DFT results

ordered Mg$_{0.5}$Zn$_{0.5}$Br$_2$(102) surface (#10) / r2SCAN / surface energy 0.09 J m-2